[r²SCAN] SrNi5P2 (space group Immm): elastic modulus c11 = 209 GPa, elastic modulus c12 = 85.0 GPa, elastic modulus c13 = 78.4 GPa, elastic modulus c22 = 295 GPa, elastic modulus c23 = 50.0 GPa, elastic modulus c33 = 189 GPa
[r²SCAN] TiZrCa2As4 (space group P2/m, No. 10): reflection dip wavelength λ_dip = 520 nm, R at the reflectance dip = 31 %
[r2SCAN+rVV10] HgInBr (space group P4/nmm): bare plasma frequency ω_pl = 2.94 eV, root-mean-square Fermi velocity = 9.77 ×10⁵ m/s, ρλ = 59.2 ×10⁻¹⁶ Ω m², ω_p,min = 0.39 eV, largest principal plasma frequency = 3.59 eV, ρλ product along the best axis = 39.9 ×10⁻¹⁶ Ω m²
[r²SCAN] Ca3B6O13H2 (space group P-1, No. 2): electron occupation of the 1s subshell per hydrogen atom = 0.4, occupied H 1s band center relative to the valence band maximum = -6.51 eV, electron occupation of the 2p subshell per boron atom = 1.1, occupied B 2p band center relative to the valence band maximum = -5.19 eV, electron occupation of the 2p subshell per oxygen atom = 5.0, occupied O 2p band center relative to the valence band maximum = -2.99 eV